First-principles data

VTiTe$_4$ (#10) | DFT-PBE (remark: doubtful: it includes the strain energy of another functional's geometry) | formation energy per atom: -0.53 eV per atom